{"compound": "the aqueous equilibrium [LaCl(H2O)7]²⁺ + Cl⁻ ⇌ [LaCl2(H2O)7]⁺", "method": "LC-ωPBE-D3(BJ)/SMD//B3LYP-D4 with no outer waters", "remark": "the same calculation in ωB97M-V/SMD missed its lab check; the method's mean absolute error on like measurements is 8.8 log units", "log10 of the binding constant at 25 °C": 3.5}
{"compound": "clean Si(001)-(2×1) apart from the reaction site", "system": "reaction AsH2* → AsH* + H* (decomposition of an adsorbed fragment; the group's H moves to a surface Si atom that is two bonds from its site, and its As atom bonds to a surface Si atom that is two bonds from its site) at the two atoms of one dimer (Si-AsH2 and Si-H), A = 2.36 nm² per surface cell", "method": "transition-state theory on RPBE//r2SCAN+rVV10", "remark": "r2SCAN+rVV10 missed its lab check on barriers; a bare dimer is flat rather than buckled in some state; a spin crossing wasn't calculated", "log10 of the rate constant of crossing the barrier in s⁻¹ (400 °C)": 6.3, "log10 of the rate constant of crossing the barrier in s⁻¹ (600 °C)": 7.8, "log10 of the rate constant of crossing the barrier in s⁻¹ (800 °C)": 8.7, "log10 of the rate constant of crossing the barrier in s⁻¹ (1000 °C)": 9.4}
{"compound": "CH₄* → CH₃* + H* on Co(0001)", "method": "harmonic transition-state theory on rev-vdW-DF2", "remark": "this method missed its lab check on barriers", "log10 of the forward rate constant in s⁻¹ (200 °C)": 3.0, "log10 of the forward rate constant in s⁻¹ (300 °C)": 4.4, "log10 of the forward rate constant in s⁻¹ (400 °C)": 5.4, "log10 of the backward rate constant in s⁻¹ (300 °C, per site at unit coverages)": 4.6, "log10 of the reaction probability per collision from the gas (300 °C)": -7.1}
{"compound": "O-deficient site (V_O) with added N close to the a-Al₂O₃/a-InGaZn₄O₇ interface", "system": "2.2 Å into the a-InGaZn₄O₇ from interface 1", "method": "TASK", "remark": "one site in one model; a metastable level in HSE06; the glass itself may hold the carrier; includes a wider rearrangement of the stack; the same calculation in HSE06 missed its lab check", "transition level above valence band of amorphous InGaZn4O7 (+2/+1) [eV]": 0.22}
{"compound": "amorphous mixed oxide of indium, gallium and zinc in the atomic proportions 2:3:1", "system": "O atom (neighbours Ga at 1.83 Å (which has 4 O), Zn at 1.93 Å (5 O), In at 2.09 Å (4 O); 3.13 Å from the defect) at an O vacancy (charge +1; the missing O was bonded to 3 In; nearest metals In at 2.0 Å, In at 2.1 Å, In at 2.5 Å, Zn at 3.4 Å and Ga at 3.5 Å)", "method": "HSE06 on r2SCAN geometries", "remark": "not checked against measurements; a learned potential made the glass; this form is never the stable one in HSE06", "isotropic ¹⁷O hyperfine coupling [MHz]": -38.8, "principal ¹⁷O hyperfine value (smallest in size) [MHz]": -28.8, "principal ¹⁷O hyperfine value (middle in size) [MHz]": -28.9, "principal ¹⁷O hyperfine value (largest in size) [MHz]": -58.8}
{"compound": "YNiAl2", "space_group": "Cmcm", "system": "r2SCAN structure, axes a < c < b", "method": "PBEsol + Boltzmann transport with a constant mean free path", "remark": "the same calculation in r2SCAN missed its lab check; a component's sign depends on the scattering that is assumed; so anisotropic that a polycrystal's value can lie far from the mean", "ordinary weak-field Hall coefficient at 295 K (negative if electron-like) (field along a) [×10⁻¹⁰ m³/C]": -0.825, "ordinary weak-field Hall coefficient at 295 K (negative if electron-like) (field along b) [×10⁻¹⁰ m³/C]": 4.72, "ordinary weak-field Hall coefficient at 295 K (negative if electron-like) (field along c) [×10⁻¹⁰ m³/C]": 3.10, "ordinary weak-field Hall coefficient at 295 K (negative if electron-like) (averaged over directions) [×10⁻¹⁰ m³/C]": 2.33}
{"compound": "cubic RuAl (ruthenium monoaluminide)", "space_group": "Pm-3m", "system": "freestanding 1.9-nm-thick (110)-oriented thin film, 9 atomic layers thick, top surface covered by an ordered oxygen overlayer at 7.9 atoms nm⁻², T = 300 K, current ∥ [1-10]", "method": "r²SCAN", "remark": "not checked against measurements; magnetic here, unlike the bulk, perhaps spuriously; functionals differ widely on its moments", "ballistic conductance per width [G₀/nm]": 19.4, "ballistic conductance per cross-sectional area [×10¹⁵ S/m²]": 0.794, "ratio to the bulk's ballistic conductance per area": 0.583, "ratio to the bulk's conductivity (at the same constant relaxation time)": 0.441, "share of the ballistic conductance in the majority spin channel [%]": 47, "ratio to the clean film's ballistic conductance (along the same crystal direction)": 0.856}
{"compound": "amorphous In-Ga-Zn oxide (In:Ga:Zn = 1:3:2)", "system": "O atom (bonded to 2 Ga and 1 Zn; to 1 In, 2 Ga and 1 Zn without the defect; 2.36 Å from the defect) at an O vacancy holding two H (charge 0; as two H on metals; the missing O was bonded to 2 In, 1 Ga and 1 Zn; nearest metals In at 1.6 Å, Ga at 1.8 Å, Zn at 2.7 Å, In at 3.3 Å and Ga at 3.8 Å)", "method": "HSE06 on r2SCAN geometries", "remark": "such values missed their lab check; a learned potential made the glass; the structure isn't a minimum in HSE06; includes a lasting rearrangement of the glass", "quadrupole coupling C_Q of ¹⁷O [MHz]": 4.51}
{"compound": "V_O near the SiO₂/GaN(1-100) interface", "system": "0.7 Å deep in the a-SiO₂ layer measured from interface 2, bonded to 1 Ga and 1 Si", "method": "HSE", "remark": "one site in one model; a metastable level; not converged with the cell's size; this method missed its lab check; includes rebonding", "vertical level above valence band of GaN (charge +2 to +1) [eV]": 3.11, "relaxation energy after the vertical transition (charge +2 to +1) [eV]": 1.23, "vertical level above valence band of GaN (charge +1 to +2) [eV]": 0.62, "relaxation energy after the vertical transition (charge +1 to +2) [eV]": 1.25, "mass-weighted displacement ΔQ between the charge states (+2/+1) [amu^½ Å]": 4.1}
{"compound": "rutile modification of TiO₂", "system": "(100) film clamped to the lattice of RhO2, space group Pnn2, the ideal rutile cell's axes", "method": "r2SCAN+rVV10", "remark": "not checked against measurements; the cell is polar, so this may be a frozen ferroelectric's response; undoped rutile TiO2 comes out much too soft", "ionic polarization from formal charges [μC/cm²]": 28.2}
{"compound": "hexagonal WC (tungsten monocarbide)", "space_group": "P-6m2", "system": "unsupported nanowire of diameter 0.46 nm with its axis along [10-10], made, 8-atom W₄C₄ repeat unit", "method": "PBEsol on rescaled r2SCAN geometries", "remark": "partly reconstructed from the ideal cut", "density of states at the Fermi level (broadened, with the Fermi level inside its gap) [states/(eV atom)]": 0.0011}
{"compound": "atomic Cl adsorbed on Mo(110), with half a layer of O in threefold hollows (2×1)", "system": "adsorbate loading of 0.89 per nm²", "method": "r2SCAN+rVV10", "net Bader charge on the adsorbate [e]": -0.54, "work function change on adsorption [eV]": 0.05, "magnitude of the adsorbate's Hirshfeld spin moment [μB]": 0.00}
{"compound": "an O vacancy near the interface of amorphous SiO2 on amorphous InGaZnO4 (model 2)", "system": "1.2 Å into the amorphous InGaZnO4 from interface 1, total charge +1, reaction: H in the O vacancy → the vacancy + H on a nearby anion", "method": "r²SCAN", "remark": "one path at one site in one model; the products have a lower arrangement; only H's modes are counted; not checked against measurements", "zero-point correction to the forward barrier (with hydrogen) [eV]": -0.059, "zero-point correction to the forward barrier (with deuterium) [eV]": -0.042, "zero-point correction to the reverse barrier (with hydrogen) [eV]": -0.181, "zero-point correction to the reverse barrier (with deuterium) [eV]": -0.128, "zero-point correction to the reaction energy (with hydrogen) [eV]": 0.122, "zero-point correction to the reaction energy (with deuterium) [eV]": 0.086}
{"compound": "α-SiO₂(0001) (quartz) bearing 9.7 geminal Si-OH groups per nm²", "system": "ordered monolayer of the aminosilane C10H17NSi (O-H* + R-SiMe2(NMe2) → O-SiMe2R* + HNMe2, R = phenyl)", "method": "rev-vdW-DF2", "remark": "not checked against measurements; a small difference, which magnifies errors", "reaction energy per added molecule (on going from 1.95 to 2.44 per nm², negative if favourable) [eV]": -0.4}
{"compound": "the reaction CH2NH2* → CH2NH* + H* on Si/Ti-terminated C54-TiSi2(131) (axes a < b < c)", "method": "harmonic transition-state theory on optB88-vdW//rev-vdW-DF2", "remark": "the same calculation in rev-vdW-DF2 missed its lab check on barriers", "log10 of the forward rate constant in s⁻¹ (200 °C)": 4.5, "log10 of the forward rate constant in s⁻¹ (300 °C)": 6.0, "log10 of the forward rate constant in s⁻¹ (400 °C)": 7.0, "log10 of the backward rate constant in s⁻¹ (300 °C, per site at unit coverages)": 4.4}
{"compound": "3-atom gold nucleus on the clean AlN(10-10) surface", "system": "putative global minimum, unreacted with the surface", "method": "r2SCAN+rVV10", "remark": "this method missed its lab check", "binding energy per atom against isolated adatoms (positive if bound) [eV]": 0.61, "energy to detach one atom as an isolated adatom [eV]": 0.59, "energy per atom relative to the bulk metal [eV]": 0.78, "binding energy per atom against free atoms (positive if bound) [eV]": 3.04}
{"compound": "one strontium atom on free-standing monolayer 1H-MoS₂ with a vacancy of one molybdenum and three of its sulfur neighbours (cut from the upper face)", "method": "HSE06+rVV10 on r2SCAN+rVV10 geometries", "remark": "the same calculation in r2SCAN+rVV10 missed its lab check", "binding energy (at its deepest site, against the free atom, positive if bound) [eV]": 4.37, "energy relative to the free atom (at the transition state for passing through) [eV]": -2.48, "energy relative to an adatom on the pristine sheet (at its deepest site) [eV]": -2.73, "energy relative to an adatom on the pristine sheet (at the transition state for passing through) [eV]": -0.85}
{"compound": "gas-phase reaction Ru(CO)4(PMe3) → Ru(CO)3(PMe3) + CO", "method": "ωB97M(2)//PBE0-D3(BJ)", "remark": "this method missed its lab check", "bond dissociation enthalpy at 298 K [kJ/mol]": 152.4}
{"compound": "thermally driven atomic layer deposition of CoSi₂ on the Si termination of CoSi₂(111) by alternating exposure to Co(iPr-DAB)2 and then SiH₂I₂", "system": "doses: 10 Pa for 2 s then 100 Pa for 10 s, with 5 s purges, iPr-dad: 1,4-diisopropyl-1,4-diazabutadiene", "method": "a mean-field microkinetic model on rev-vdW-DF2 (worse than guessing on published processes)", "remark": "this model missed its lab check; growth from the precursor alone may be false; the model has no sink for the precursor's carbon, so any that stays limits growth; no growth of CoSi2, with solid Si3N4 favoured; that may be false, as this functional puts deposition too far uphill", "net Co growth per cycle (400 °C) [atoms/nm²]": 0.00, "net Si growth per cycle (400 °C) [atoms/nm²]": 0.00}
{"compound": "otherwise H-covered 4H-SiC(11-20)", "system": "reaction BH2* → BH* + H* (decomposition of an adsorbed fragment; the group's H moves to a surface C atom that is bonded to its site) at two bonded surface atoms (Si-BH2 and bare C), 1.07 nm² cell", "method": "r2SCAN+rVV10", "remark": "this method missed its lab check on barriers; other bonds change too; the surface rearranged as it relaxed", "activation barrier (from the start of the path) [eV]": 1.92, "reverse barrier [eV]": 1.04}
{"compound": "pristine Ru(0001)", "system": "reaction EtOH → OEt* + H* (by O-H scission; EtOH = ethanol), A = 1.01 nm² per cell", "method": "r2SCAN+rVV10", "remark": "not checked against measurements", "reaction energy (from the separated reactants to the adsorbed products) [eV]": -1.74}
{"compound": "amorphous In-Ga oxide (In:Ga = 3:1)", "system": "In atom (bonded to 6 O at 2.12 to 2.34 Å), defect-free, quenched sample 4", "method": "r²SCAN", "remark": "such values missed their lab check, which had only other elements; a learned potential made the glass", "quadrupole coupling C_Q of ¹¹⁵In [MHz]": 177, "field-gradient asymmetry η": 0.69}
{"compound": "uncoated TiN(100) substrate", "system": "ordered monolayer of the amine C6H7N (R-NH2 → RNH2*, R = phenyl), Γ = 3.2 molecules nm⁻², 2/cell", "method": "BEEF-vdW on rev-vdW-DF2 geometries", "remark": "not checked against measurements", "reaction energy per molecule (from the uncoated surface and the gas, negative if favourable) [eV]": -0.82, "work function of the uncoated surface [eV]": 3.14}
{"compound": "InP:Si (F-43m, [Si] = 1.2×10²¹ cm⁻³, 6.25% of the In sublattice)", "system": "ordered doping with neutral centers, lattice parameters constrained to undoped r2SCAN+rVV10 values, excluding spin-orbit coupling", "method": "HSE06 on r2SCAN geometries", "remark": "not checked against measurements", "Fermi level above the conduction band edge (undoped host with as many electrons in rigid bands) [eV]": 1.088, "density of states at the Fermi level (undoped host with as many electrons in rigid bands) [per eV per cm³]": 7.3e+21}
{"compound": "interstitial H atom in the vicinity of the a-HfO₂/a-Al₂O₃ interface", "system": "site in a-HfO₂ at 4.5 Å from interface no. 2, bound to 1 O in the +1 state and to 2 Hf in the -1 state, Fermi energy at the a-HfO₂ valence band edge, vs. H₂ molecules", "method": "HSE", "remark": "one site in one model; not converged with the cell's size; not checked against measurements", "formation energy (charge -1) [eV]": 3.91}
{"compound": "asymmetrical tilt boundary (-1 1 11)/(-7 7 5) in face-centered cubic copper, tilt axis [110], misorientation 55.9°", "method": "PBEsol + Landauer transport", "remark": "the same calculation in r2SCAN missed its lab check; a lower structure may exist; a form of nearly equal energy has another resistance; may not be converged", "specific resistance [fΩ m²]": 0.136, "mean electron reflection probability (incident from the (-1 1 11) grain) [%]": 13.4, "mean electron reflection probability (incident from the (-7 7 5) grain) [%]": 13.0, "Landauer conductance per area [×10¹⁵ S/m²]": 0.9717}
{"compound": "gas-phase reaction SiI(CH3)3 → C2H6 + SiICH3", "method": "rev-vdW-DF2//PBE0-D3(BJ)", "remark": "not checked against measurements", "reaction enthalpy at 298 K [kJ/mol]": 219.2}
{"compound": "amorphous mixed oxide of indium, gallium and zinc in the atomic proportions 1:1:2", "system": "In atom (neighbours O at 2.05, 2.09, 2.13, 2.17 and 2.21 Å; nearest metal Zn at 3.03 Å; 4.07 Å from the defect) at an O vacancy (charge +1; the missing O was bonded to 3 In and 1 Zn; nearest metals Zn at 1.9 Å, In at 2.1 Å, In at 2.4 Å, In at 2.7 Å and Zn at 3.6 Å)", "method": "HSE06 on r2SCAN geometries", "remark": "not checked against measurements; a learned potential made the glass; it may ionize in a larger cell; this method's Ga and In couplings were 30 to 70% too small in two measured radicals; the isotropic part lacks core polarization; this form is never the stable one in HSE06", "isotropic ¹¹⁵In hyperfine coupling [MHz]": 254, "principal ¹¹⁵In hyperfine value (smallest in size) [MHz]": 249, "principal ¹¹⁵In hyperfine value (middle in size) [MHz]": 250, "principal ¹¹⁵In hyperfine value (largest in size) [MHz]": 262}
{"compound": "Sc-doped, O-deficient tetragonal ZrO₂ (P42/nmc) with Sc on 6.25% of cation sites and compensating vacancies on 1.56% of O sites", "system": "epitaxially strained to the (001) plane of the polar phase at +1% biaxial strain, in its own lowest-energy orientation, single Zr₃₀Sc₂O₆₃ SQS", "method": "r2SCAN+rVV10", "mean Bader charge of Sc [e]": 2.12, "mean Bader charge of Zr [e]": 2.69, "mean Bader charge of O [e]": -1.35}
{"compound": "bixbyite indium sesquioxide", "system": "pair made of a N substitutional on O and a N substitutional on O (NO–NO), charge +1, spin 1/2, about C2 symmetry, nucleus: In with 5 O at 2.11 to 2.24 Å and 1 N at 2.30 Å, 2.3 Å from the atom with the most spin, mean of 2 alike", "method": "HSE", "remark": "rough, as it's sensitive to the k-mesh; the isotropic part lacks core polarization", "principal ¹¹⁵In hyperfine value (smallest in size) [MHz]": -32.2, "principal ¹¹⁵In hyperfine value (middle in size) [MHz]": -45.3, "principal ¹¹⁵In hyperfine value (largest in size) [MHz]": -47.0}
{"compound": "coherent V/Co(111) film-substrate system with V strained to an fcc Co substrate", "method": "r2SCAN+rVV10", "remark": "this method missed its lab check on wetting", "energy per atom to add monolayer 1 from the unstrained bulk metal (negative if it wets) [eV]": 0.46, "energy per atom to add monolayer 2 from the unstrained bulk metal [eV]": 0.16, "energy per atom to add monolayer 3 from the unstrained bulk metal [eV]": 0.26, "change in surface energy from the first monolayer, against the bulk metal [J/m²]": 1.39, "binding energy per atom of the first monolayer against free atoms (positive if bound) [eV]": 4.45, "energy per atom to bury the first monolayer under the substrate's top layer [eV]": -0.19}
{"compound": "H atom transfer from adsorbed SiH₂Cl to the Si-terminated (112) surface of tetragonal WSi₂, leaving SiHCl*", "method": "optB88-vdW//rev-vdW-DF2", "remark": "not checked against measurements", "reaction energy (each species adsorbed separately) [eV]": -0.33}